Calculated properties

* gaseous GaMe2(iPr-amd), name: (N,N'-diisopropylacetamidinato)dimethylgallium: G0W0@ωB97X-D3(BJ)//ωB97X-D3(BJ) (remark: not checked against measurements) binding energy of occupied level 26 (counted from the highest, with levels of like energy grouped) 24.4 eV, binding energy of occupied level 27 (counted from the highest, with levels of like energy grouped) 24.5 eV, binding energy of occupied level 28 (counted from the highest, with levels of like energy grouped) 25.1 eV, binding energy of occupied level 29 (counted from the highest, with levels of like energy grouped) 26.8 eV, binding energy of occupied level 30 (counted from the highest, with levels of like energy grouped) 29.2 eV